Simulation summary

When the gas-phase reaction Ba(tfac)2 → Ba(tfac) + tfac (tfac: trifluoroacetylacetonato) is calculated with PBE0-D3(BJ), the minimum Ba-O distance to the leaving ligand in the reactant is 2.535 angstrom, the longest barium-oxygen distance to the departing ligand in the reactant is 2.554 angstrom, the summed Wiberg-Mayer bond order to the departing ligand is 0.24, the total Bader charge of the departing ligand in the reactant complex is -0.86 e and the electronic bond dissociation energy without fragment relaxation is 543 kJ mol⁻¹.